Task: estimate the HSE06 hybrid DFT result for a (11-20) slab of In4PAs3 in R-3m (7.9 Å film).
Answer: theoretical band gap 0.00 eV

Task: estimate the r²SCAN+D3(BJ) result for neutral V_{Te} in La6Bi3SbTe2 in C2/m (36-atom cell).
Answer: density of states within about 0.4 eV of the Fermi level 0.449 states/eV per atom

Q: What does GGA-PBEsol give for CsNa2TaSe2S2 in Fmm2?
A: The hole mass (harmonic mean over directions) is 1.092 m_e, the highest zone-centre vibration of the computed cell is 421.2 cm⁻¹ and the energy of mixing from CsNa2TaS4 and CsNa2TaSe4 in the I-42m structure is -4.343 meV/atom.

Task: estimate the r2SCAN meta-GGA result for NbRu2Pt in P4/mmm.
Answer: lattice constant a 3.919 Å and lattice constant c 3.845 Å

Task: estimate the HSE12s result for MnPt3Cu in Cmcm (remark: not the ground state).
Answer: theoretical band gap 0.00 eV

Task: estimate the HSE06 hybrid DFT result for a (100) slab of HfMoO4 in Cmmm (6.7 Å film).
Answer: ionization potential 5.67 eV

Task: estimate the HSE06 hybrid DFT result for a (100) slab of MgIrZn2 in I4/mmm (7.6 Å film) (remark: doubtful).
Answer: density of states within about 0.2 eV of the Fermi level 0.426 states/eV per atom

Q: What does r²SCANh give for CsRbMgCrH6 in P3m1?
A: The largest spin moment on one atom is 2.027 μB and the energy of mixing from Cs2MgCrH6 and Rb2MgCrH6 in the P-3m1 structure is 3.011 meV/atom.

Q: What does GGA-PBEsol give for K4CuP2 in R-3m?
A: The density of states within about 0.4 eV of the Fermi level is 0.532 states/eV per atom, the spin polarisation near the Fermi level is -26.27 % and the largest spin moment on one atom is 0.155 μB.

Task: estimate the GGA-PBEsol result for the (001) surface of Mn2Pd6Ag in C2/m (7.8 Å film) (remark: not the ground state).
Answer: density of states within about 0.2 eV of the Fermi level 0.805 states/eV per atom, spin polarisation near the Fermi level -7.63 % and largest spin moment on one atom 4.009 μB

Q: What does DFT-LDA give for IrCoGe2 in P4/mmm?
A: The net moment is 0.05 μB per atom.

Task: estimate the HSE06 hybrid DFT result for the (11-20) surface of RbScTe2 in P63/mmc (4.3 Å film).
Answer: ionization potential 5.30 eV

Q: What does r²SCAN+rVV10 give for a (10-10) slab of RhNi2Te6 in P-31m (5.8 Å film)?
A: The surface energy is 0.86 J/m².

Task: estimate the HSE06 hybrid DFT result for a neutral La vacancy (14-fold site) in La3GeN in C2/m (30-atom cell, from the pure elements) (remark: doubtful: it includes the strain energy of another functional's geometry).
Answer: defect formation energy 1.17 eV

Task: estimate the r²SCAN+rVV10 result for a sheet of MnGeTe3 in R-3 (2 layers).
Answer: cleavage energy 0.35 J/m²

Q: What does GGA-PBEsol give for MnRuNiGa in F-43m?
A: The density of states within about 0.2 eV of the Fermi level is 0.631 states/eV per atom, the mean Fermi velocity is 1.679 10⁵ m/s, the spin polarisation near the Fermi level is 70.70 %, the shear modulus (Hill average) is 84.83 GPa, the Young's modulus (Hill average) is 224.3 GPa and the elastic constant C11 is 275.6 GPa.

Q: What does HISS give for NbW4CN4 in P3m1?
A: The density of states within about 0.4 eV of the Fermi level is 0.313 states/eV per atom.

Q: What does PBEsol+D3 give for a (100) slab of Zn2CdO3 in Cmc2_1 (10.1 Å film)?
A: The ionization potential is 6.29 eV.

Q: What does rMS-RPBEl give for the (001) surface of CuTa2O6 in P-1 (5.9 Å film) (remark: not the ground state)?
A: The ionization potential is 5.16 eV.

Task: estimate the r2SCAN meta-GGA result for a (001) slab of LaPd2Au in Pmma (20.5 Å film).
Answer: density of states within about 0.2 eV of the Fermi level 0.348 states/eV per atom

Task: estimate the MS-B86bl result for Al_{Fe} (site 2 of 3) in Fe5Pt4Ni7 in Pmmm (20% Al).
Answer: density of states within about 0.4 eV of the Fermi level 0.641 states/eV per atom, spin polarisation near the Fermi level -52.64 %, net spin moment of the cell 18.8 μB and largest spin moment on one atom 3.242 μB

Q: What does HSE06 hybrid DFT give for As_{Si} in Y4SiPTe2 in P2/m (1 in 4)?
A: The density of states within about 0.4 eV of the Fermi level is 0.266 states/eV per atom.

Q: What does DFT-LDA give for Ti2CoIr3 in Pmn2_1?
A: The density of states within about 0.4 eV of the Fermi level is 0.794 states/eV per atom.

Q: What does r²SCAN+D4 give for Bi_{S} in Rb3KS2 in P-4m2 (1 in 8)?
A: The net spin moment of the cell is 1 μB and the largest spin moment on one atom is 0.600 μB.